First-principles data

Formula; Symmetry; System; Method; Remark; Result
Li2YScSe4; #10; -; BLYP; -; heat of formation -1.72 eV per atom
LiScI4; P2/m; -; r²SCAN+D3(BJ); -; volume 34.4 Å3/atom
V6CN5; #38; -; PET-MAD-S 1.6 (machine-learned potential); without LO-TO splitting; highest Γ-point phonon frequency 756 cm⁻¹
BeGeAs2; #122; -; evGW0@r²SCAN; -; computed lowest direct band-gap energy E_dir 1.752 eV
CaMgTl2Br6; R-3; -; PBEsol; -; "elastic stiffness c33 26.08 GPa; elastic stiffness c44 9.29 GPa; ω_max(Γ) of the simulation cell 228.7 cm⁻¹; isotropic Poisson ratio (VRH) 0.349; polycrystalline P-wave velocity 2.577 km s⁻¹; polycrystalline transverse sound velocity 1.241 km s⁻¹"
ordered Cu2ZnSiSe3.5S0.5; #6; -; r²SCAN+rVV10+SOC; doubtful: it includes the strain energy of another functional's geometry; Cu2ZnSiS4–Cu2ZnSiSe4 mixing energy (Pmn21 endmembers as reference) 0.506 meV atom⁻¹
LiPtH; #123; -; PBEsol; -; "near-Fermi-level density of states (DOS, window half-width ≈ 0.2 eV) 0.145 states/eV per atom; isotropic shear modulus μ (Hill approximation) 53.44 GPa; Hill-averaged Young's modulus 138.1 GPa; elastic stiffness c11 352.9 GPa; elastic stiffness c12 103.7 GPa; elastic stiffness c13 38.78 GPa"
Ta2ZrN3; P-62c; -; WC; -; near-Fermi-level density of states (DOS, window half-width ≈ 0.4 eV) 0.250 states/eV per atom
monoclinic arsenic tritelluride; -; -; r²SCAN+D3(BJ); -; mean As–neighbor distance (3 nearest neighbors) 2.749 Å
Mg3Pd3Zn2; #71; -; HSE06; doubtful: it relaxed to a cell whose proportions differ from the given one's by over 8%; near-Fermi-level density of states (DOS, window half-width ≈ 0.4 eV) 0.242 states/eV per atom
Na3SeF; Pm-3m; -; r²SCAN+D3(BJ); -; heat of formation -1.96 eV per atom
Hf4NbWAl6; #12; -; HISS; -; computed band gap 0.00 eV
W2P3; #194; -; LDA; -; computed band gap 0.00 eV
BaCaOS; #186; -; AK13; -; computed lowest direct band-gap energy E_dir 5.285 eV
Sr3CaBr8; I4/mmm; -; PBEsol; -; computed lowest direct band-gap energy E_dir 4.010 eV
ordered Rb0.5K0.5ZnAs; #164; -; LDA; -; harmonic mean of the directional hole effective masses 0.095 m_e
Au2MnZrSe4; #42; -; PBEsol; -; conduction-band effective mass 0.26 m_e
SnGeTiO6; #149; on the lattice of SnGeSiO6; r2SCAN; -; lowest ω_opt(Γ) (< 0 if imaginary) 115.6 cm⁻¹
YCuPdIn; #216; on the lattice of YPtPdIn; PBEsol; -; "lowest ω_opt(Γ) (< 0 if imaginary) 71.31 cm⁻¹; e-ph coupling constant 0.973; electronic mean free path at room temperature 2.794 nm"
Hf2ZrSnSe8; #156; -; MACE-MPA-0 (machine-learned potential); doubtful: it includes the strain energy of another functional's geometry; heat of formation -1.09 eV per atom
Mg4AuSn; #97; -; r2SCAN; -; heat of formation -0.21 eV per atom
zinc-blende cadmium selenide; #216; -1.6% uniaxial strain along [111]; PET-OMat-S (machine-learned potential); -; "strain energy per atom 1.314 meV atom⁻¹; stress along the uniaxial loading direction (positive for tension) -0.883 GPa"
Sr4GeTeI2; #10; -1.5% uniaxial strain along [100]; r²SCAN-L; -; "strain energy per atom 1.256 meV atom⁻¹; stress along the uniaxial loading direction (positive for tension) -0.611 GPa"
trisilver phosphide (Ag3P); #59; -; PBEsol; -; "near-Fermi-level density of states (DOS, window half-width ≈ 0.2 eV) 0.224 states/eV per atom; isotropic shear modulus μ (Hill approximation) 16.65 GPa; Hill-averaged Young's modulus 47.64 GPa; isotropic Poisson ratio (VRH) 0.430; polycrystalline P-wave velocity 3.885 km s⁻¹; polycrystalline transverse sound velocity 1.357 km s⁻¹"